First-principles data

[r2SCAN meta-GGA] amorphous In-Ga-Zn oxide (In:Ga:Zn = 1:2:1), O atom (bonded to 1 In, 2 Ga and 1 Zn; 3.78 Å from the defect) at interstitial H (charge -1; as H on metal; nearest metals Ga at 1.7 Å, In at 2.1 Å, In at 2.4 Å, Zn at 2.8 Å and In at 3.0 Å) (remark: not checked against measurements; a learned potential made the glass; usually not the lowest form at this charge; includes a lasting rearrangement of the glass; without the cell's charged background, about 0.2 eV higher per unit of positive charge; with the core hole its sign may differ): O 1s XPS binding energy shift (initial-state approximation) referenced to the mean of all O sites in the defect-free film = -0.23 eV, O 1s BE shift (initial state only, same atom, defective minus pristine) = -0.13 eV
[r2SCAN meta-GGA] a-InGaZnO4 model prepared by cooling at 270 K/ps, O atom (bonded to 2 In, 1 Ga and 1 Zn; 3.88 Å from the defect) at an O vacancy (charge 0; the missing O was bonded to 1 In, 1 Ga and 2 Zn; nearest metals Zn at 1.8 Å, Ga at 1.9 Å, In at 2.0 Å, Zn at 2.5 Å and Zn at 3.7 Å) (remark: not checked against measurements; a learned potential made the glass; with the core hole its sign may differ): O 1s XPS binding energy shift (initial-state approximation) referenced to the mean of all O sites in the defect-free film = 0.30 eV, O 1s BE shift (initial state only, same atom, defective minus pristine) = -0.05 eV
[r2SCAN meta-GGA] amorphous In-Ga-Zn oxide (In:Ga:Zn = 1:3:6), O atom (bonded to 2 In and 2 Zn; 3.69 Å from the defect) at interstitial H (charge -1; as H on metal; nearest metals Zn at 1.6 Å, Zn at 1.6 Å, In at 2.7 Å, Zn at 3.1 Å and Zn at 3.2 Å) (remark: not checked against measurements; a learned potential made the glass; usually not the lowest form at this charge; includes a lasting rearrangement of the glass; without the cell's charged background, about 0.2 eV higher per unit of positive charge; with the core hole its sign may differ): O 1s XPS binding energy shift (initial-state approximation) referenced to the mean of all O sites in the defect-free film = -0.02 eV, O 1s BE shift (initial state only, same atom, defective minus pristine) = 0.06 eV
[r2SCAN meta-GGA] amorphous multicomponent oxide with In, Ga and Zn cations in a mole ratio of 4:1:1, O atom (bonded to 2 In and 2 Zn; 2.93 Å from the defect) at interstitial H (charge -1; as H on metal; nearest metals In at 1.7 Å, In at 2.1 Å, In at 3.1 Å, Ga at 3.2 Å and Ga at 3.4 Å) (remark: not checked against measurements; a learned potential made the glass; usually not the lowest form at this charge; without the cell's charged background, about 0.2 eV higher per unit of positive charge; with the core hole its sign may differ): O 1s XPS binding energy shift (initial-state approximation) referenced to the mean of all O sites in the defect-free film = -0.17 eV, O 1s BE shift (initial state only, same atom, defective minus pristine) = -0.21 eV
[r2SCAN meta-GGA] amorphous In2O3, O atom (bonded to 4 In; 3.18 Å from the defect) at an O vacancy holding two H (charge 0; as two H on metals; the missing O was bonded to 4 In; nearest metals In at 2.1 Å, In at 2.4 Å, In at 2.7 Å, In at 2.8 Å and In at 3.5 Å) (remark: not checked against measurements; a learned potential made the glass; includes a lasting rearrangement of the glass; with the core hole its sign may differ): O 1s XPS binding energy shift (initial-state approximation) referenced to the mean of all O sites in the defect-free film = 0.24 eV, O 1s BE shift (initial state only, same atom, defective minus pristine) = 0.14 eV
[r2SCAN meta-GGA] amorphous Ga-Zn-O with Ga:Zn = 5:1, O atom (of a hydroxyl; neighbours Ga at 1.88 Å (which has 4 O), Ga at 2.00 Å (5 O); H at 0.975 Å; 0.97 Å from the defect) at interstitial H (charge -1; as a hydroxyl; nearest metals Ga at 2.4 Å, Ga at 2.6 Å, Ga at 2.6 Å, Ga at 2.8 Å and Zn at 2.8 Å) (remark: not checked against measurements; a learned potential made the glass; it may ionize in a larger cell; metals trap two of the electrons, and in HSE06 such forms are almost never as stable as charge +1; includes a lasting rearrangement of the glass; without the cell's charged background, about 0.2 eV higher per unit of positive charge; with the core hole its sign may differ): O 1s XPS binding energy shift (initial-state approximation) referenced to the mean of all O sites in the defect-free film = 0.96 eV, O 1s BE shift (initial state only, same atom, defective minus pristine) = 0.94 eV
[r2SCAN meta-GGA] amorphous multicomponent oxide with In, Ga and Zn cations in a mole ratio of 3:1:2, O atom (bonded to 3 In and 1 Ga; 3.74 Å from the defect) at interstitial H (charge -1; as a hydroxyl; nearest metals In at 2.3 Å, In at 2.4 Å, In at 2.4 Å, In at 2.8 Å and In at 2.9 Å) (remark: not checked against measurements; a learned potential made the glass; it may ionize in a larger cell; metals trap two of the electrons, and in HSE06 such forms are almost never as stable as charge +1; without the cell's charged background, about 0.2 eV higher per unit of positive charge; with the core hole its sign may differ): O 1s XPS binding energy shift (initial-state approximation) referenced to the mean of all O sites in the defect-free film = -0.09 eV, O 1s BE shift (initial state only, same atom, defective minus pristine) = -0.06 eV
[r2SCAN meta-GGA] amorphous multicomponent oxide with In, Ga and Zn cations in a mole ratio of 1:4:1, O atom (bonded to 4 Ga; 2.84 Å from the defect) at interstitial H (charge -1; as a hydroxyl; nearest metals Ga at 2.6 Å, In at 2.7 Å, In at 2.8 Å, In at 2.9 Å and Zn at 2.9 Å) (remark: not checked against measurements; a learned potential made the glass; metals trap two of the electrons, and in HSE06 such forms are almost never as stable as charge +1; includes a lasting rearrangement of the glass; without the cell's charged background, about 0.2 eV higher per unit of positive charge; with the core hole its sign may differ): O 1s XPS binding energy shift (initial-state approximation) referenced to the mean of all O sites in the defect-free film = 0.01 eV, O 1s BE shift (initial state only, same atom, defective minus pristine) = -0.10 eV
[r2SCAN meta-GGA] amorphous multicomponent oxide with In, Ga and Zn cations in a mole ratio of 2:1:1, O atom (bonded to 1 In, 1 Ga and 1 Zn; to 2 In, 1 Ga and 1 Zn without the defect; 2.62 Å from the defect) at an O vacancy holding one H (charge -1; as H on metal; the missing O was bonded to 1 In, 1 Ga and 1 Zn; nearest metals In at 2.2 Å, In at 2.6 Å, Ga at 3.3 Å, Zn at 3.6 Å and Ga at 3.8 Å) (remark: not checked against measurements; a learned potential made the glass; it may ionize in a larger cell; metals trap two of the electrons, and in HSE06 such forms are almost never as stable as charge +1; includes a lasting rearrangement of the glass; without the cell's charged background, about 0.2 eV higher per unit of positive charge; with the core hole its sign may differ): O 1s XPS binding energy shift (initial-state approximation) referenced to the mean of all O sites in the defect-free film = -0.46 eV, O 1s BE shift (initial state only, same atom, defective minus pristine) = 0.00 eV
[r2SCAN meta-GGA] amorphous In-Zn-O with In:Zn = 1:2, O atom (of a hydroxyl; neighbours Zn at 2.00 Å (which has 4 O), In at 2.17 Å (6 O), In at 2.24 Å (6 O); H at 1.020 Å; 1.02 Å from the defect) at interstitial H (charge +1; as a hydroxyl; nearest metals Zn at 2.3 Å, Zn at 2.4 Å, In at 2.4 Å, Zn at 2.4 Å and In at 2.8 Å) (remark: not checked against measurements; a learned potential made the glass; without the cell's charged background, about 0.2 eV higher per unit of positive charge; with the core hole its sign may differ): O 1s XPS binding energy shift (initial-state approximation) referenced to the mean of all O sites in the defect-free film = 0.63 eV, O 1s BE shift (initial state only, same atom, defective minus pristine) = 1.22 eV
[r2SCAN meta-GGA] amorphous In-Zn-O with In:Zn = 5:1, O atom (bonded to 4 In; to 3 In without the defect; 2.99 Å from the defect) at interstitial H (charge -1; as a hydroxyl; nearest metals In at 2.4 Å, In at 2.6 Å, In at 2.6 Å, In at 2.9 Å and In at 3.0 Å) (remark: not checked against measurements; a learned potential made the glass; it may ionize in a larger cell; metals trap two of the electrons, and in HSE06 such forms are almost never as stable as charge +1; includes a lasting rearrangement of the glass; without the cell's charged background, about 0.2 eV higher per unit of positive charge; with the core hole its sign may differ): O 1s XPS binding energy shift (initial-state approximation) referenced to the mean of all O sites in the defect-free film = 0.72 eV, O 1s BE shift (initial state only, same atom, defective minus pristine) = 0.96 eV
[r2SCAN meta-GGA] amorphous multicomponent oxide with In, Ga and Zn cations in a mole ratio of 5:1:3, O atom (bonded to 1 In, 1 Ga and 2 Zn; 3.91 Å from the defect) at interstitial H (charge +1; as a hydroxyl; nearest metals Zn at 2.2 Å, Ga at 2.4 Å, In at 2.5 Å, In at 2.8 Å and In at 2.9 Å) (remark: not checked against measurements; a learned potential made the glass; without the cell's charged background, about 0.2 eV higher per unit of positive charge; with the core hole its sign may differ): O 1s XPS binding energy shift (initial-state approximation) referenced to the mean of all O sites in the defect-free film = 0.10 eV, O 1s BE shift (initial state only, same atom, defective minus pristine) = 0.05 eV
[r2SCAN meta-GGA] amorphous In-Ga-O with In:Ga = 3:1, O atom (bonded to 4 In; 3.84 Å from the defect) at interstitial H (charge -1; as a hydroxyl; nearest metals In at 2.4 Å, In at 2.5 Å, In at 2.6 Å, Ga at 2.9 Å and In at 2.9 Å) (remark: not checked against measurements; a learned potential made the glass; it may ionize in a larger cell; metals trap two of the electrons, and in HSE06 such forms are almost never as stable as charge +1; without the cell's charged background, about 0.2 eV higher per unit of positive charge; with the core hole its sign may differ): O 1s XPS binding energy shift (initial-state approximation) referenced to the mean of all O sites in the defect-free film = -0.29 eV, O 1s BE shift (initial state only, same atom, defective minus pristine) = -0.06 eV
[r2SCAN meta-GGA] amorphous In-Zn oxide (In:Zn = 2:1), O atom (bonded to 4 In; 3.88 Å from the defect) at an O vacancy holding two H (charge +2; as one H on metal and a hydroxyl; the missing O was bonded to 2 In and 2 Zn; nearest metals In at 2.0 Å, Zn at 2.1 Å, In at 2.7 Å, Zn at 3.3 Å and Zn at 3.4 Å) (remark: not checked against measurements; a learned potential made the glass; without the cell's charged background, about 0.2 eV higher per unit of positive charge; with the core hole its sign may differ): O 1s XPS binding energy shift (initial-state approximation) referenced to the mean of all O sites in the defect-free film = 0.24 eV, O 1s BE shift (initial state only, same atom, defective minus pristine) = -0.03 eV
[r2SCAN meta-GGA] amorphous In-Zn oxide (In:Zn = 1:1), O atom (bonded to 3 In and 1 Zn; 3.27 Å from the defect) at interstitial H (charge -1; as a hydroxyl; nearest metals In at 2.6 Å, Zn at 2.6 Å, In at 2.6 Å, Zn at 2.7 Å and In at 2.9 Å) (remark: not checked against measurements; a learned potential made the glass; it may ionize in a larger cell; metals trap two of the electrons, and in HSE06 such forms are almost never as stable as charge +1; without the cell's charged background, about 0.2 eV higher per unit of positive charge; with the core hole its sign may differ): O 1s XPS binding energy shift (initial-state approximation) referenced to the mean of all O sites in the defect-free film = 0.24 eV, O 1s BE shift (initial state only, same atom, defective minus pristine) = 0.11 eV
[r2SCAN meta-GGA] amorphous In-Ga-Zn oxide (In:Ga:Zn = 1:1:2), O atom (bonded to 2 In, 1 Ga and 1 Zn; 2.96 Å from the defect) at an O vacancy holding one H (charge +1; as H on metal; the missing O was bonded to 1 Ga and 2 Zn; nearest metals Zn at 1.7 Å, Zn at 1.8 Å, Ga at 2.6 Å, Zn at 3.1 Å and Ga at 3.2 Å) (remark: not checked against measurements; a learned potential made the glass; without the cell's charged background, about 0.2 eV higher per unit of positive charge; with the core hole its sign may differ): O 1s XPS binding energy shift (initial-state approximation) referenced to the mean of all O sites in the defect-free film = 0.12 eV, O 1s BE shift (initial state only, same atom, defective minus pristine) = 0.13 eV
[r2SCAN meta-GGA] amorphous In-Ga-O with In:Ga = 1:1, O atom (bonded to 3 In and 1 Ga; 3.35 Å from the defect) at interstitial H (charge +1; as a hydroxyl; nearest metals Ga at 2.4 Å, In at 2.7 Å, Ga at 3.0 Å, Ga at 3.0 Å and In at 3.1 Å) (remark: not checked against measurements; a learned potential made the glass; without the cell's charged background, about 0.2 eV higher per unit of positive charge; with the core hole its sign may differ): O 1s XPS binding energy shift (initial-state approximation) referenced to the mean of all O sites in the defect-free film = -0.04 eV, O 1s BE shift (initial state only, same atom, defective minus pristine) = -0.16 eV
[r2SCAN meta-GGA] amorphous In-Zn oxide (In:Zn = 1:5), O atom (bonded to 4 Zn; 3.63 Å from the defect) at interstitial H (charge -1; as H on metal; nearest metals Zn at 1.6 Å, Zn at 1.7 Å, Zn at 2.4 Å, Zn at 2.6 Å and Zn at 3.1 Å) (remark: not checked against measurements; a learned potential made the glass; usually not the lowest form at this charge; without the cell's charged background, about 0.2 eV higher per unit of positive charge; with the core hole its sign may differ): O 1s XPS binding energy shift (initial-state approximation) referenced to the mean of all O sites in the defect-free film = -0.17 eV, O 1s BE shift (initial state only, same atom, defective minus pristine) = 0.03 eV
[r2SCAN meta-GGA] amorphous In-Ga-O with In:Ga = 1:2, O atom (bonded to 3 Ga; 2.84 Å from the defect) at an O vacancy holding one H (charge -1; as H on metal; the missing O was bonded to 2 In and 1 Ga; nearest metals Ga at 1.5 Å, In at 2.0 Å, In at 2.4 Å, Ga at 3.0 Å and Ga at 3.4 Å) (remark: not checked against measurements; a learned potential made the glass; metals trap two of the electrons, and in HSE06 such forms are almost never as stable as charge +1; without the cell's charged background, about 0.2 eV higher per unit of positive charge; with the core hole its sign may differ): O 1s XPS binding energy shift (initial-state approximation) referenced to the mean of all O sites in the defect-free film = 0.68 eV, O 1s BE shift (initial state only, same atom, defective minus pristine) = 0.07 eV
[r2SCAN meta-GGA] amorphous In-Ga-Zn oxide (In:Ga:Zn = 3:1:1), O atom (bonded to 3 In and 1 Zn; 2.84 Å from the defect) at an O vacancy holding two H (charge 0; as two H on metals; the missing O was bonded to 3 In and 1 Ga; nearest metals Ga at 1.8 Å, In at 2.3 Å, In at 2.7 Å, In at 2.7 Å and In at 3.4 Å) (remark: not checked against measurements; a learned potential made the glass; with the core hole its sign may differ): O 1s XPS binding energy shift (initial-state approximation) referenced to the mean of all O sites in the defect-free film = 0.05 eV, O 1s BE shift (initial state only, same atom, defective minus pristine) = -0.15 eV
[r2SCAN meta-GGA] amorphous multicomponent oxide with In, Ga and Zn cations in a mole ratio of 10:1:1, O atom (bonded to 4 In; 3.92 Å from the defect) at interstitial H (charge -1; as H on metal; nearest metals In at 1.8 Å, In at 1.8 Å, In at 3.2 Å, In at 3.3 Å and In at 3.5 Å) (remark: not checked against measurements; a learned potential made the glass; usually not the lowest form at this charge; includes a lasting rearrangement of the glass; without the cell's charged background, about 0.2 eV higher per unit of positive charge; with the core hole its sign may differ): O 1s XPS binding energy shift (initial-state approximation) referenced to the mean of all O sites in the defect-free film = 0.53 eV, O 1s BE shift (initial state only, same atom, defective minus pristine) = 0.09 eV
[r2SCAN meta-GGA] amorphous Ga-Zn-O with Ga:Zn = 1:5, O atom (bonded to 1 Ga and 2 Zn; 3.55 Å from the defect) at an O vacancy holding two H (charge 0; as two H on metals; the missing O was bonded to 2 Ga and 1 Zn; nearest metals Ga at 1.7 Å, Zn at 1.9 Å, Ga at 2.9 Å, Zn at 3.4 Å and Zn at 3.6 Å) (remark: not checked against measurements; a learned potential made the glass; includes a lasting rearrangement of the glass; with the core hole its sign may differ): O 1s XPS binding energy shift (initial-state approximation) referenced to the mean of all O sites in the defect-free film = -0.68 eV, O 1s BE shift (initial state only, same atom, defective minus pristine) = -0.18 eV
[r2SCAN meta-GGA] amorphous multicomponent oxide with In, Ga and Zn cations in a mole ratio of 2:1:2, O atom (bonded to 1 Ga and 3 Zn; 3.35 Å from the defect) at an O vacancy (charge 0; the missing O was bonded to 1 In and 3 Zn; nearest metals Zn at 1.5 Å, Zn at 1.6 Å, In at 2.0 Å, Zn at 3.1 Å and Ga at 3.6 Å) (remark: not checked against measurements; a learned potential made the glass; with the core hole its sign may differ): O 1s XPS binding energy shift (initial-state approximation) referenced to the mean of all O sites in the defect-free film = 0.54 eV, O 1s BE shift (initial state only, same atom, defective minus pristine) = -0.30 eV
[r2SCAN meta-GGA] amorphous Ga2O3, O atom (bonded to 3 Ga; 3.14 Å from the defect) at an O vacancy (charge 0; the missing O was bonded to 3 Ga; nearest metals Ga at 1.3 Å, Ga at 1.8 Å, Ga at 1.9 Å, Ga at 3.2 Å and Ga at 3.4 Å) (remark: not checked against measurements; a learned potential made the glass; includes a lasting rearrangement of the glass; with the core hole its sign may differ): O 1s XPS binding energy shift (initial-state approximation) referenced to the mean of all O sites in the defect-free film = 0.12 eV, O 1s BE shift (initial state only, same atom, defective minus pristine) = -0.02 eV